Crystal  Symmetry  Case  Theory  Remark  Result
the gas-phase dissociation VS → V + S  -  -  PBE0-D3(BJ)//ωB97X-D3(BJ)  not checked against measurements; a ground state's spin is unsure  ΔE$_{diss}$(0 K) 4.71 eV
the aqueous cleavage of the Si-N bond of Si(NHSiH3)2(OH)-NHSiH3 (a cluster model of silicon nitride) by H3PO4 with H3O⁺  -  3 further explicit waters, etchant at 1 mol/L, its parts already together, associative path  ωB97M-V/C-PCM//B3LYP-D4  this method missed its lab check; ωB97M-V's Si-N barriers are far below those from measured etch rates  Gibbs free energy barrier at 25 °C (largest rise from the reactants or any preceding minimum) 47.3 kJ/mol; log10 k (Eyring, per bond, k in s⁻¹, 25 °C, 1 M preassociated etchant) 4.5
non-crystalline Si$_3$N$_4$  -  one Ar atom, at one cell's bottleneck, centred 1.92 Å from the nearest atom of the undisturbed glass, closest contact Ar to N 2.36 Å, at the transition state  r2SCAN+rVV10  a learned potential made the glass; bonds of the glass change; the gas only turns or shifts at the saddle; counted from a lower form of the glass; a lower path may be missing  highest harmonic frequency of the guest (host atoms fixed) 410 cm^-1; 2nd highest harmonic frequency of the guest (host atoms fixed) 300 cm^-1
CuCl on Al-terminated theta-phase CuAl$_2$(001) with a preadsorbed chlorine density of 5.5 × 10¹⁴ atoms/cm²  -  1.46 nm² cell  rev-vdW-DF2  the layer rearranges into a higher form than its reference, and a lower one may exist  ΔWF on adsorption 0.17 eV; harmonic ν$_{max}$ of the adsorbate 296 cm^-1
the reaction BHCl* → BH* + Cl* on Mo(110)  -  -  rev-vdW-DF2  this method missed its lab check  activation energy from the adsorbed reactant 0.29 eV
O-site N dopant in amorphous InGaZnO (In/Ga/Zn = 10/1/1)  -  at an O site originally bonded to In at 2.07 Å, In at 2.10 Å, In at 2.16 Å  HSE06 (relaxed in HSE06)  a learned potential made the glass; not checked against measurements, and a related check on crystals missed; one site in one model  E$_{CBM}$ - E(0/+) 0.77 eV; E$_{CBM}$ - E(−/0) -0.36 eV; E(−/+) - E$_{VBM}$ 1.97 eV; E(0/+) - E$_{VBM}$ 1.41 eV; E(−/0) - E$_{VBM}$ 2.54 eV
gas-phase ion-pair dissociation e⁻ + SbClBr → SbBr⁺ + Cl⁻ + e⁻  -  -  ωB97M-V//ωB97X-D3(BJ)  not checked against measurements  thermodynamic energy threshold E$_{thr}$ at 0 K 7.82 eV
Cl$_2$ adsorbed on silicon (100)-(2×1) terminated with one Cl per dimer atom  -  coverage 0.85 per nm², intact  HSE06-D3//r2SCAN+rVV10  not checked against measurements; at best metastable, as a reacted form is lower in r2SCAN+rVV10  binding energy to the surface (negative if bound) -0.19 eV
4H-SiC  P6$_3$mc  missing silicon atom (V$_\text{Si}$), 4H polytype, charge -3, spin 1/2, on the quasi-cubic site of Si, about Cs symmetry, nucleus: C with 4 Si at 1.87 to 1.91 Å, 3.15 Å from the atom with the most spin  DD-PBE0 on HSE06 geometries  -  Voronoi atomic spin population ρ 0.020 electrons
an adatom of C on free-standing monolayer 1T-PtSe2  -  -  HSE06  the same atoms are lower as another defect; such sites, shapes and spins missed their lab check  μ$_{spin}$, net, at charge +2 0.0 μB; nearest-neighbour C–Se distance in charge state +2 1.81 Å; h_C above the outer atomic plane (q = +2) 0.08 Å; Q$_B$(C) at q = +2 -0.58 e; μ$_{spin}$, net, at charge +1 1 μB; nearest-neighbour C–Se distance in charge state +1 1.85 Å
the reaction MoO2(NH3)Cl* → MoO2(NH2)Cl* + H* on Mo/N-terminated β-Mo2N(001)  -  -  RPBE//rev-vdW-DF2  -  activation energy from the adsorbed reactant 0.75 eV
molybdenite (MoS$_2$)  P6$_3$/mmc  sodium substitutional on molybdenum (Na$_\text{Mo}$)  r2SCAN+rVV10  the spin is unsure  number of unpaired electrons (q = 0) 1; on-site magnetic moment of Na in the 0 charge state, integrated over the PAW sphere 0.00 μB
wurtzite AlN with 16.7% Mg and 16.7% Si on the cation sublattice  -  stress-free, one quasi-random Al32Mg8Si8N48 cell, single domain  r2SCAN+rVV10  not checked against measurements  elastic stiffness coefficient c11 (Voigt notation) 375 GPa; elastic stiffness coefficient c12 (Voigt notation) 133 GPa; elastic stiffness coefficient c13 (Voigt notation) 105 GPa; elastic stiffness coefficient c33 (Voigt notation) 348 GPa; elastic stiffness coefficient c44 (Voigt notation) 114 GPa
M-phase (P21/c) ZrO$_2$ (111) film with 5 layers of metal ions and vacuum on both sides  -  with 2 × (O replaced by 2 F) on each face per 49 Å² cell  r2SCAN+rVV10  not checked against measurements  cation interlayer distance d_1,2, counted from the surface and averaged over the two sides of the slab 2.851 Å; cation interlayer distance d_2,3, counted from the surface and averaged over the two sides of the slab 2.840 Å
gaseous PbOCl2⁻  -  doublet, anion of: dichlorooxolead  ωB97X-D3(BJ)  -  distance between the lead and oxygen atoms 2.158 Å; center–ligand internuclear distance R(Pb–Cl) 2.556 Å; Cl-Pb-Cl bond angle 97 degrees; Cl–Pb–O angle 98 degrees
hydroxylated (101) face of α-cristobalite SiO$_2$ with 4.9 OH nm⁻² present as single silanols  -  band of the scissor of CH2 bonded to C and Si (one mode per cell) at the reacting site after the step O-H* + Si(nPr)Cl3 → O-Si(nPr)Cl2* + HCl, 1.6 nm² cell  r2SCAN+rVV10  not checked against measurements; the product may have lower forms  integrated IR absorption intensity per cell, polarised along the surface normal 3.1 km/mol